DFT results

| Compound | Space group | Case | Theory | Remark | ²⁷Al quadrupolar coupling constant [MHz] | ∫(ρ↑ − ρ↓) dV over the atom's Voronoi cell [electrons] |
|---|---|---|---|---|---|---|
| sapphire (Al$_{2}$O$_{3}$) | - | nearest-neighbor Hf$_\text{Al}$–Y$_\text{Al}$ pair, charge 0, spin 1/2, about C3 symmetry, nucleus: Al with 6 O at 1.82 to 1.99 Å, 2.9 Å from the atom with the most spin, mean of 3 alike | PBEsol on HSE06 geometries | - | 3.63 | 0.003 |
| wurtzite AlN | P6$_{3}$mc, hexagonal | substitutional vanadium on the aluminum site, charge +1, spin 1/2, about Cs symmetry, nucleus: Al with 4 N at 1.87 to 1.93 Å, 3.07 Å from the atom with the most spin, mean of 2 alike | r2SCAN on HSE06 geometries | sensitive to the k-mesh | 5.77 | 0.004 |